Simulation summary

An O atom (bonded to 1 Ga and 3 Zn; to 1 Ga and 2 Zn without the defect; 3.77 Å from the defect) at interstitial H (charge +1; as a hydroxyl; nearest metals Ga at 2.4 Å, Zn at 2.5 Å, In at 2.9 Å, Zn at 2.9 Å and Zn at 3.0 Å) in low-density non-crystalline InGaZnO<sub>4</sub> (mass density 5.24 g/cm³) was studied in DFT (r2SCAN) (remark: such values missed their lab check; a learned potential made the glass; includes a lasting rearrangement of the glass), where its quadrupole coupling C_Q of ¹⁷O equals -4.44 MHz and its field-gradient asymmetry η equals 0.44.